Simulation summary

According to r²SCAN+rVV10, monoclinic FeCN3H6S2 in C2/m has a density of 1.95 g/cm³, an energy above competing phases of 8 meV/atom and a cohesive energy of 4.00 eV/atom.
According to r²SCAN, tetragonal SrSc2O2 in P4/nmm has a density of 3.42 g/cm³, an energy above competing phases of 67 meV/atom, a cohesive energy of 5.61 eV/atom and a states at Fermi level of 0.45 per eV per atom.
At the r²SCAN level, cubic HoCu4Au in F-43m shows a density of 11.75 g/cm³, an energy above competing phases of -29 meV/atom and a states at Fermi level of 0.53 per eV per atom.
At the r²SCAN+rVV10 level, monoclinic Co3Ag3Sb4 in C2/m shows a density of 9.22 g/cm³, an energy above competing phases of 111 meV/atom, a cohesive energy of 3.54 eV/atom and a states at Fermi level of 0.45 per eV per atom.
At the r²SCAN+rVV10 level, KZnSb in P63/mmc shows a density of 4.12 g/cm³, an energy above competing phases of -99 meV/atom and a cohesive energy of 2.30 eV/atom.
At the r²SCAN level, Ti3Si7 in Cmcm shows a density of 3.94 g/cm³, a cohesive energy of 5.11 eV/atom and a states at Fermi level of 0.237 per eV per atom.
According to r²SCAN, triclinic Ga2RuO5 in P-1 has a density of 5.93 g/cm³, an energy above competing phases of 114 meV/atom and a cohesive energy of 4.91 eV/atom.
According to r²SCAN+U, Ba3V2O7 in I4/mmm has a density of 6.17 g/cm³ and an energy above competing phases of 52 meV/atom.
As measured, Tl2SiF6 (Fm-3m) has a density of 5.72 g/cm³. According to r²SCAN+rVV10, Tl2SiF6 in Fm-3m has a density of 6.31 g/cm³, an energy above competing phases of 7 meV/atom and a cohesive energy of 4.51 eV/atom.
According to r²SCAN+rVV10, triclinic Au2ZrOSe4 in P1 has a density of 7.10 g/cm³, an energy above competing phases of 58 meV/atom and a cohesive energy of 4.42 eV/atom.
According to r²SCAN, monoclinic SnTeS4 in P2/c has a density of 4.08 g/cm³, an energy above competing phases of 65 meV/atom and a cohesive energy of 3.07 eV/atom.
According to r²SCAN+U+rVV10, orthorhombic NaMnVO4 in Pnma has a density of 3.75 g/cm³ and an energy above competing phases of -17 meV/atom.
According to r²SCAN+rVV10, monoclinic Ba2Bi2OSe4 in P21/m has a density of 6.57 g/cm³, an energy above competing phases of 32 meV/atom and a cohesive energy of 4.08 eV/atom.
According to r²SCAN, hexagonal ScGe3N5 in P63/m has a density of 4.63 g/cm³, an energy above competing phases of 54 meV/atom and a cohesive energy of 4.96 eV/atom.
According to r²SCAN, monoclinic CaZnHf2N4 in P2/m has a density of 8.56 g/cm³, an energy above competing phases of 18 meV/atom and a cohesive energy of 5.91 eV/atom.
At the r²SCAN+U level, orthorhombic Cu2FeF6 in Pnnn shows a density of 4.35 g/cm³ and an energy above competing phases of 59 meV/atom.
According to r²SCAN+rVV10, triclinic Cs4Cu3AuTe14Se2 in P1 has a density of 5.77 g/cm³, an energy above competing phases of 30 meV/atom and a cohesive energy of 2.92 eV/atom.
According to r²SCAN+rVV10, orthorhombic Cu3PdSbSe5 in P212121 has a density of 6.32 g/cm³, an energy above competing phases of 13 meV/atom, a cohesive energy of 3.57 eV/atom and a states at Fermi level of 0.57 per eV per atom.
At the r²SCAN level, tetragonal BeGe5Sb2 in P-4m2 shows a density of 5.31 g/cm³, an energy above competing phases of 12 meV/atom, a cohesive energy of 3.53 eV/atom and a states at Fermi level of 0.00 per eV per atom.
At the r²SCAN level, tetragonal PbTi13N13 in P4/nmm shows a density of 5.83 g/cm³, an energy above competing phases of 54 meV/atom, a cohesive energy of 6.48 eV/atom and a states at Fermi level of 0.40 per eV per atom.
Experiment gives Cu2MgSiS4 (Pmn21) a density of 3.392 g/cm³ (orthorhombic, from X-ray cell). According to r²SCAN, Cu2MgSiS4 in Pmn21 has a density of 3.43 g/cm³, an energy above competing phases of 2 meV/atom and a cohesive energy of 4.09 eV/atom.
At the r²SCAN level, rhombohedral Zr2B2N in R-3m shows a density of 6.57 g/cm³, an energy above competing phases of 51 meV/atom, a cohesive energy of 7.08 eV/atom and a states at Fermi level of 0.22 per eV per atom.
In the lab, SrCuO2 (Cmcm) shows a density of 5.32 g/cm³ (single crystal, X-ray density). According to r²SCAN+U, orthorhombic SrCuO2 has a density of 5.33 g/cm³ and an energy above competing phases of -8 meV/atom.
According to r²SCAN+U, orthorhombic GaTi3O6 in Pna21 has a density of 4.63 g/cm³ and an energy above competing phases of 59 meV/atom.